First-principles data

Calculations on La2Zn3Al6 (space group P-62m) with PET-OMat-S (machine-learned potential) (remark: without LO-TO splitting) yield an ω_max(Γ) of 391 cm-1. With EAM (force field), we obtain for Ni7Cu3 (space group C2/m) (remark: without LO-TO splitting) an ω_max(Γ) of 309 cm-1. With SevenNet-0+D3(BJ) (machine-learned potential), we obtain for Na3LaCl6 (space group R-3) (remark: without LO-TO splitting) an ω_max(Γ) of 247 cm-1. Calculations on V5Mn6Si (space group Cmmm) with GGA-PBEsol (remark: without LO-TO splitting) yield an ω_max(Γ) of 389 cm-1. Calculations on Ni5Si2 (space group Cccm) with GGA-PBEsol (remark: without LO-TO splitting) yield an ω_max(Γ) of 421 cm-1. Calculations on Hf2N2Se (space group P6_3/mmc) with PET-OMat-S (machine-learned potential) (remark: without LO-TO splitting) yield an ω_max(Γ) of 641 cm-1. Calculations on AuInSb (space group P3m1) with PET-OMAD-S (machine-learned potential) (remark: without LO-TO splitting) yield an ω_max(Γ) of 125 cm-1. Calculations on Pd3Cu (space group Pm-3m) with GGA-PBEsol (remark: without LO-TO splitting) yield an ω_max(Γ) of 239 cm-1.